compound & space group & method & result \\
\hline
monoclinic Rb4K2Fe2O5 & C2/m & r²SCAN+U & mean Bader basin volume (Rb) 27.1 Å³; mean Bader basin volume (K) 20.0 Å³; mean Bader basin volume (Fe) 17.8 Å³; mean Bader basin volume (O) 18.9 Å³ \\
LaZn & Pmma & r²SCAN & mean Bader basin volume (La) 25.6 Å³; mean Bader basin volume (Zn) 26.5 Å³ \\
Ta5In & Cmmm & r²SCAN & mean Bader basin volume (Ta) 18.1 Å³; mean Bader basin volume (In) 20.2 Å³ \\
Hf3Al & Pm-3m & r²SCAN & mean Bader basin volume (Hf) 19.7 Å³; mean Bader basin volume (Al) 21.4 Å³ \\
triclinic C20H23N3O7 & P1 & r²SCAN+rVV10 & mean Bader basin volume (C) 8.8 Å³; mean Bader basin volume (H) 5.2 Å³; mean Bader basin volume (O) 17.2 Å³; mean Bader basin volume (N) 13.7 Å³ \\
monoclinic Sn4O(PO4)2 & P21/c & r²SCAN & mean Bader basin volume (Sn) 24.5 Å³; mean Bader basin volume (P) 2.8 Å³; mean Bader basin volume (O) 15.6 Å³ \\
trigonal KPtAtO6 & P312 & r²SCAN & mean Bader basin volume (K) 20.8 Å³; mean Bader basin volume (Pt) 12.2 Å³; mean Bader basin volume (At) 12.8 Å³; mean Bader basin volume (O) 16.0 Å³ \\
monoclinic Ba3Zn4Si2 & C2/m & r²SCAN & mean Bader basin volume (Ba) 29.2 Å³; mean Bader basin volume (Zn) 24.3 Å³; mean Bader basin volume (Si) 30.8 Å³ \\
triclinic Li9Fe3O2F14 & P-1 & r²SCAN+U & mean Bader basin volume (Li) 3.0 Å³; mean Bader basin volume (Fe) 7.4 Å³; mean Bader basin volume (O) 15.4 Å³; mean Bader basin volume (F) 14.5 Å³ \\
tetragonal ordered Fe5Ga0.5Al2.5 & I422 & r²SCAN & mean Bader basin volume (Fe) 14.7 Å³; mean Bader basin volume (Ga) 16.7 Å³; mean Bader basin volume (Al) 7.6 Å³ \\
trigonal V10Ge7 & P-31m & r²SCAN & mean Bader basin volume (V) 11.1 Å³; mean Bader basin volume (Ge) 18.4 Å³ \\
rhombohedral CaLaNi2 & R3m & r²SCAN+rVV10 & mean Bader basin volume (Ca) 20.0 Å³; mean Bader basin volume (La) 39.6 Å³; mean Bader basin volume (Ni) 21.2 Å³ \\
rhombohedral Rb3KVCl6 & R-3c & r²SCAN+U+rVV10 & mean Bader basin volume (Rb) 27.3 Å³; mean Bader basin volume (K) 20.5 Å³; mean Bader basin volume (V) 11.6 Å³; mean Bader basin volume (Cl) 32.9 Å³ \\
tetragonal Pd2PtAgAu4 & P4/mmm & r²SCAN & mean Bader basin volume (Pd) 15.2 Å³; mean Bader basin volume (Pt) 17.2 Å³; mean Bader basin volume (Ag) 14.9 Å³; mean Bader basin volume (Au) 17.3 Å³ \\
monoclinic Tl2OsBr4F2 & C2/m & r²SCAN+rVV10 & mean Bader basin volume (Tl) 30.0 Å³; mean Bader basin volume (Os) 14.1 Å³; mean Bader basin volume (Br) 30.7 Å³; mean Bader basin volume (F) 15.4 Å³ \\
cubic europium(II,III) sulfide & I-43d & r²SCAN & mean Bader basin volume (Eu) 17.8 Å³; mean Bader basin volume (S) 26.1 Å³ \\
tetragonal Cs2GeCl5F & I4mm & r²SCAN+rVV10 & mean Bader basin volume (Cs) 36.0 Å³; mean Bader basin volume (Ge) 8.2 Å³; mean Bader basin volume (Cl) 30.0 Å³; mean Bader basin volume (F) 17.8 Å³ \\
monoclinic C8H8O & P21/c & r²SCAN+rVV10 & mean Bader basin volume (C) 10.7 Å³; mean Bader basin volume (H) 6.4 Å³; mean Bader basin volume (O) 17.4 Å³ \\
Zn2TiO4 & Imma & r²SCAN & mean Bader basin volume (Zn) 9.7 Å³; mean Bader basin volume (Ti) 6.8 Å³; mean Bader basin volume (O) 12.3 Å³ \\
orthorhombic Rb3AuPb4 & Pmmn & r²SCAN & mean Bader basin volume (Rb) 33.8 Å³; mean Bader basin volume (Au) 35.0 Å³; mean Bader basin volume (Pb) 48.6 Å³ \\
hexagonal BaCaAsH & P63mc & r²SCAN+rVV10 & mean Bader basin volume (Ba) 30.3 Å³; mean Bader basin volume (Ca) 15.9 Å³; mean Bader basin volume (As) 49.3 Å³; mean Bader basin volume (H) 16.1 Å³ \\
Sc3IrIn3Ge2 & P-62m & r²SCAN & mean Bader basin volume (Sc) 12.5 Å³; mean Bader basin volume (Ir) 25.6 Å³; mean Bader basin volume (In) 20.4 Å³; mean Bader basin volume (Ge) 27.7 Å³ \\
monoclinic Na3SbF6 & P21/c & r²SCAN & mean Bader basin volume (Na) 8.5 Å³; mean Bader basin volume (Sb) 15.4 Å³; mean Bader basin volume (F) 16.9 Å³ \\
rhombohedral Sc3Hf4TaN8 & R-3m & r²SCAN & mean Bader basin volume (Sc) 8.7 Å³; mean Bader basin volume (Hf) 10.8 Å³; mean Bader basin volume (Ta) 12.1 Å³; mean Bader basin volume (N) 12.5 Å³ \\